According to HSE06@PBE, monoclinic Ta2AlLaO8 [#5] has a calculated smallest direct gap of 5.247 eV. According to LDA, monoclinic SnPbCs4Se6 [#8] has a calculated smallest direct gap of 0.781 eV.